We ran r2SCAN on polar orthorhombic (Pca21) Hf0.5Zr0.5O2 with Te on 6.25% of the cation sites (stress-free, one quasi-random Hf15Zr15Te2O64 cell) (remark: not checked against measurements) and found that its a lattice parameter is 5.292 Å, its lattice parameter b is 5.067 Å and its lattice constant c is 5.089 Å.

When a regular Si-Si bond near the SiO₂/strained-Si₀.₅Ge₀.₅(001) interface (lattice-matched in plane to Si) (1.6 Å into the Si0.5Ge0.5 from interface 1, total charge 0, reaction: Si-Si + HF → Si-F + H-Si) is calculated with r2SCAN (remark: one path at one site in one model; the products have a lower arrangement; not checked against measurements), the barrier height for the reverse reaction is 1.68 eV and the ΔE = E_final − E_initial is 0.21 eV.

When the band of the antisymmetric Hf-Cl stretch of Cl bonded to Hf (2 modes per cell) at the reacting site after the step Si-H* + HfCl4 → Si-HfCl3* + HCl on Si(100)-(2×1):H with one H bonded to each Si of every dimer (1.2 nm² per periodic cell) is calculated with r2SCAN+rVV10 (remark: the product may have lower forms), the intensity-weighted average harmonic wavenumber is 395 cm⁻¹.

When the reaction Cu(P(CH3)3)(acac)* → Cu(acac)* + P(CH3)3* on Al-terminated θ-CuAl2(001) (acac: acetylacetonate) is calculated with r2SCAN+rVV10//rev-vdW-DF2 (remark: this method puts whole depositions too far uphill; a bond is so stretched that an adsorbate may be little more than its pieces; the surface itself rearranges), the reaction energy at infinite separation of the adsorbed species is 0.12 eV.

We ran PBE0-D3(BJ)/SMD//B3LYP-D4 on Si-Si bond cleavage in SiH₂(OH)-Si(SiH₃)₃ (a cluster model of silicon) by HF in aqueous solution (microsolvated by 3 extra waters, 1 mol/L etchant, associative route) (remark: this method missed its lab check; in ωB97M-V/SMD it lies below a neighboring minimum, so is no barrier from that side) and found that its ΔG(TS3, H transfer) vs. separated reactants at 25 °C is 39.5 kJ mol⁻¹.

When an O atom (bonded to 2 Ga and 1 Zn; 3.84 Å from the defect) at an O vacancy (charge +2; the missing O was bonded to 4 Zn; nearest metals Zn at 2.2 Å, Zn at 2.6 Å, Zn at 3.0 Å, Ga at 3.1 Å and Zn at 3.2 Å) in amorphous gallium-zinc oxide (1:2 Ga:Zn) is calculated with r2SCAN (remark: such values missed their lab check; a learned potential made the glass), the ¹⁷O C_Q is 5.19 MHz and the η (EFG) is 0.23.

We ran r2SCAN on an In atom (bonded to 6 O; 3.14 Å from the defect) at interstitial H (charge -1; as a hydroxyl; nearest metals Ga at 2.5 Å, In at 2.7 Å, Ga at 2.8 Å, In at 3.1 Å and Ga at 3.3 Å) in amorphous In-Ga oxide (In:Ga = 1:1) (remark: such values missed their lab check, which had only other elements; a learned potential made the glass; it may ionize in a larger cell; metals trap two of the electrons, and in HSE06 such forms are almost never as stable as charge +1; includes a lasting rearrangement of the glass) and found that its ¹¹⁵In nuclear quadrupole coupling constant (C_Q) is 244 MHz and its η (EFG) is 0.30.

We ran PBEsol ΔSCF on r2SCAN+rVV10 geometries on a Cl atom (bonded to Ir of the surface) of reacted PCl3 (split into Cl2P (on Ir and O) and Cl (on Ir)) on Ir(111) with a quarter monolayer of O adsorbed at fcc hollows in a (2×2) pattern (θ = 0.98 nm⁻²) (remark: not checked against measurements; other products may be lower) and found that its ΔE_B(Cl 2p3/2) relative to P-bonded Cl in PCl₃ gas with the surface's pre-adsorption work function added is -3.58 eV.

We ran r2SCAN on an interstitial Pt atom (Ptᵢ) in B-Ta₂O₅ [C2/c, #15] and found that its shortest Pt–O bond length, q = +6 is 1.92 Å, its shortest Pt–O bond length, q = +5 is 1.93 Å, its shortest Pt–O bond length, q = +4 is 1.98 Å, its shortest Pt–O bond length, q = +2 is 1.98 Å and its shortest Pt–O bond length, q = 0 is 1.97 Å.

We ran harmonic transition-state theory on RPBE//rev-vdW-DF2 on SiF₂(ads) → SiF(ads) + F(ads) on CoSi(100) with mixed Co/Si termination and found that its log10(k_1/s⁻¹), forward step, T = 200 °C is 2.8, its log10(k_1/s⁻¹), forward step, T = 300 °C is 4.4, its log10(k_1/s⁻¹), forward step, T = 400 °C is 5.5, its log10 of the site-normalized backward rate constant in s⁻¹ at unit coverages, 300 °C is 10.3 and its log10 γ at 300 °C, γ = reaction probability per gas-surface collision is 0.0.

When a pair made of In-site Si and O-site F (SiIn–FO) in c-In₂O₃ (charge state +2, at the In site coordinated by 6 O at 2.13–2.23 Å) is calculated with r2SCAN, the Bader effective charge of an individual O atom at a distance of 4.0 Å from the defect center is -1.28 e, the Bader effective charge of an individual O atom at a distance of 4.1 Å from the defect center is -1.28 e and the Bader effective charge of an individual In atom at a distance of 4.3 Å from the defect center is 1.91 e.

When the gas-phase reaction Zr(CH3)2Cp2 → Zr(CH3)Cp2 + CH3 is calculated with PBE0-D3(BJ) (remark: not checked against measurements), the 298 K enthalpy of reaction is 251.1 kJ mol⁻¹ and the Δ_rS(298 K, 1 bar) is 173 J/(mol K).